amorphous SiO₂ dried to 1.4 free OH per nm², with strained Si atoms exposed, reaction C6H6N* + H2 → aniline + H* at a full inhibitor layer of aniline (bound by aniline → C6H6N* + H*; 1.4 per nm²), 10 Pa gas pressure, 1.45 nm² cell | transition-state theory on HSE06-D3(BJ)//r2SCAN+rVV10 (remark: r2SCAN+rVV10 missed its lab check on layers' densities and losses; a higher saddle may lie on the way; a lower path may exist; one patch of a glass that a learned potential made; the slab has a lower form) | Arrhenius activation energy of the reaction from the adsorbed state at 250 °C: 2.28 eV | log10 k_fwd (k_fwd in s⁻¹, adsorbed reactant) at 250 °C: -11.1 | log10 of the backward rate constant (s⁻¹) at 250 °C: -4.0 | lg of the reactive collision probability at the surface at 250 °C: -24.3
Cu(111) (clean surface), reaction TiBr4 → TiBr3* + Br* at a full inhibitor layer of butanethiol (bound by BuSH → C4H9S* + ½ H2; 6.1 per nm²), 10 Pa gas pressure, 1.48 nm² cell | transition-state theory on optB88-vdW//r2SCAN+rVV10 (remark: not checked against measurements; an inhibitor lifts off the surface, over an unknown barrier; from a constrained structure, not a true saddle; includes a rearrangement of the surface; the inhibitors move aside, over an unknown barrier; the top may be a constrained point on the way into the layer; with estimated vibrations) | Arrhenius activation energy of the reaction from the adsorbed state at 400 °C: 2.46 eV | log10 k_fwd (k_fwd in s⁻¹, adsorbed reactant) at 400 °C: -6.2 | lg of the reactive collision probability at the surface at 400 °C: -19.0
a-Si₃N₄ with 4.3 NH₂/nm² and 4.3 NH/nm², reaction N-H* + Ru(EtCp)2 → N-Ru(EtCp)* + EtCpH (Ru(EtCp)2 = bis(ethylcyclopentadienyl)ruthenium) at a full inhibitor layer of (3-aminopropyl)triethoxysilane (bound by APTES → SiC9H22NO3* + H*; 1.7 per nm²), less one molecule per cell,, 10 Pa gas pressure, 1.16 nm² cell | transition-state theory on optB88-vdW//r2SCAN+rVV10 (remark: not checked against measurements; an unconfirmed saddle; its edge-sharing tetrahedra may be unusually reactive; one patch of a glass that a learned potential made; the slab has a lower form; with estimated vibrations) | Arrhenius activation energy of the reaction from the adsorbed state at 250 °C: 2.34 eV | log10 k_fwd (k_fwd in s⁻¹, adsorbed reactant) at 250 °C: -9.6 | log10 of the backward rate constant (s⁻¹) at 250 °C: 10.5 | lg of the reactive collision probability at the surface at 250 °C: -16.7
amorphous HfO₂ film surface with an areal OH density of 6.7/nm², reaction [C6H5N]H* + Y(MeCp)3 → [C6H5N]Y(MeCp)2* + MeCpH (Y(MeCp)3 = tris(methylcyclopentadienyl)yttrium) at a full inhibitor layer of aniline (bound by aniline + OH* → C6H6N* + H2O; 4.2 per nm²), less one molecule per cell,, 10 Pa gas pressure, 1.19 nm² cell | transition-state theory on ωB97M-V//r2SCAN+rVV10 (remark: not checked against measurements; an unconfirmed saddle; one patch of a glass that a learned potential made; with estimated vibrations) | Arrhenius activation energy of the reaction from the adsorbed state at 250 °C: 2.32 eV | log10 k_fwd (k_fwd in s⁻¹, adsorbed reactant) at 250 °C: -11.2 | log10 of the backward rate constant (s⁻¹) at 250 °C: 2.1 | lg of the reactive collision probability at the surface at 250 °C: -19.3
W(110) (clean surface), reaction WF6 → WF5* + F* at a full inhibitor layer of butanethiol (bound by BuSH → C4H9S* + ½ H2; 6.1 per nm²), 10 Pa gas pressure, 1.48 nm² cell | transition-state theory on rev-vdW-DF2//r2SCAN+rVV10 (remark: not checked against measurements; from a constrained structure, not a true saddle; its electronic state is in doubt; the adsorbed precursor is ionized, so this holds only at about one per cell; the inhibitors move aside, over an unknown barrier; the top may be a constrained point on the way into the layer; with estimated vibrations) | Arrhenius activation energy of the reaction from the adsorbed state at 400 °C: 3.37 eV | log10 k_fwd (k_fwd in s⁻¹, adsorbed reactant) at 400 °C: -13.0
Ir(111) (clean surface), reaction Ru(EtCp)2 → C14H17Ru* + H* (by C-H scission; Ru(EtCp)2 = bis(ethylcyclopentadienyl)ruthenium), 10 Pa gas pressure, 1.02 nm² cell | transition-state theory on rev-vdW-DF2//r2SCAN+rVV10 (remark: this method missed its lab check on sticking probabilities; a higher saddle may lie on the way; crowded by its periodic images; the adsorbed molecule has a nearly broken bond; with estimated vibrations) | Arrhenius activation energy of the reaction from the adsorbed state at 250 °C: 0.79 eV | log10 k_fwd (k_fwd in s⁻¹, adsorbed reactant) at 250 °C: 5.7
amorphous MoO3 with 4.1 OH per nm² (a model of molybdenum's native oxide), carrying the product of O-H* + Ru(acac)3 → O-Ru(acac)2* + Hacac, reaction Ru(acac)2* + H2 → RuH(acac)* + Hacac, 1.46 nm² cell, gas at 10 Pa | transition-state theory on rev-vdW-DF2//r2SCAN+rVV10 (remark: not checked against measurements; one patch of a glass that a learned potential made; the precursor's own reaction is doubtful) | Arrhenius activation energy of the reaction from the adsorbed state at 250 °C: 1.50 eV | log10 k_fwd (k_fwd in s⁻¹, adsorbed reactant) at 250 °C: -4.5 | log10 of the backward rate constant (s⁻¹) at 250 °C: 2.1 | Arrhenius activation energy for desorption of the gaseous product at 250 °C: 1.70 eV | log10 of the desorption rate constant of the gaseous product in s⁻¹ at 250 °C: 2.3 | lg of the reactive collision probability at the surface at 250 °C: -17.2
bare a-Al₂O₃, reaction Ru(dmbd)(CO)3 → RuC9H10O3* (in which its C bonds to the surface's O; Ru(dmbd)(CO)3 = tricarbonyl(2,3-dimethylbutadiene)ruthenium), 10 Pa gas pressure, 1.11 nm² cell | transition-state theory on optB88-vdW//r2SCAN+rVV10 (remark: r2SCAN+rVV10 missed its lab check on sticking probabilities; one patch of a glass that a learned potential made) | Arrhenius activation energy of the reaction from the adsorbed state at 250 °C: 0.56 eV | log10 k_fwd (k_fwd in s⁻¹, adsorbed reactant) at 250 °C: 7.6 | log10 of the backward rate constant (s⁻¹) at 250 °C: 9.5 | log10 of the one-way (forward) rate per site in s⁻¹ at 250 °C, with no reverse reaction: 3.8
amorphous WO3 with 4.1 OH per nm² (a model of tungsten's native oxide), reaction O-H* + Ru(chd)(CO)3 → O-Ru(CO)3(chd·H)* (Ru(chd)(CO)3 = tricarbonyl(1,3-cyclohexadiene)ruthenium), 1.46 nm² cell, gas at 10 Pa | transition-state theory on HSE06-D3(BJ)//r2SCAN+rVV10 (remark: r2SCAN+rVV10 missed its lab check on sticking probabilities; a higher saddle may lie on the way; one patch of a glass that a learned potential made) | Arrhenius activation energy of the reaction from the adsorbed state at 250 °C: 0.75 eV | log10 k_fwd (k_fwd in s⁻¹, adsorbed reactant) at 250 °C: 4.7 | log10 of the backward rate constant (s⁻¹) at 250 °C: 5.7 | log10 of the one-way (forward) rate per site in s⁻¹ at 250 °C, with no reverse reaction: -1.0
(0001) facet of wurtzite-type ZnO bearing 5.6 bridging hydroxyl (OH) groups per square nanometer, reaction O-H* + HfCl4 → O-HfCl3* + HCl at a full inhibitor layer of (dimethylamino)trimethylsilane (bound by SiMe3(NMe2) + H* → SiC3H9* + C2H7N; 2.8 per nm²), less one molecule per cell,, 10 Pa gas pressure, 1.44 nm² cell | transition-state theory on rev-vdW-DF2//r2SCAN+rVV10 (remark: not checked against measurements; from a constrained structure, not a true saddle; the polar slab has an unscreened field; the products lie above the transition state; with estimated vibrations) | Arrhenius activation energy of the reaction from the adsorbed state at 250 °C: 0.80 eV | log10 k_fwd (k_fwd in s⁻¹, adsorbed reactant) at 250 °C: 5.4 | lg of the reactive collision probability at the surface at 250 °C: 0.0
Si(100)-(2×1), with one H on each dimer atom, carrying the product of Si-H* + Ru(cymene)(chd) → Si-Ru(cymene)(chd·H)*, reaction Ru(cymene)(chd·H)* + H2 → RuH(cymene)* + chd·H2, 1.18 nm² cell, gas at 10 Pa | transition-state theory on HSE06-D3(BJ)//r2SCAN+rVV10 (remark: not checked against measurements; a lower path may exist; the precursor's own reaction is doubtful; the saddle may be that of another motion) | Arrhenius activation energy of the reaction from the adsorbed state at 250 °C: 1.06 eV | log10 k_fwd (k_fwd in s⁻¹, adsorbed reactant) at 250 °C: 2.0 | log10 of the backward rate constant (s⁻¹) at 250 °C: 2.9 | lg of the reactive collision probability at the surface at 250 °C: -9.9
clean (100) surface of TiN, reaction [C2H2N3]* + Mo(CO)6 → [C2H2N3]Mo(CO)5* + CO at a full inhibitor layer of 1,2,4-triazole (bound by triazole → C2H2N3* + ½ H2; 5.6 per nm²), less one molecule per cell,, 10 Pa gas pressure, 1.78 nm² cell | transition-state theory on r2SCAN+rVV10 (remark: not checked against measurements; from a constrained structure, not a true saddle; with estimated vibrations) | Arrhenius activation energy of the reaction from the adsorbed state at 250 °C: 1.54 eV | log10(ν / s⁻¹) of the reaction out of the adsorbed state at 250 °C: 10.6 | log10 k_fwd (k_fwd in s⁻¹, adsorbed reactant) at 250 °C: -4.2 | log10 of the backward rate constant (s⁻¹) at 250 °C: 5.3 | lg of the reactive collision probability at the surface at 250 °C: -12.6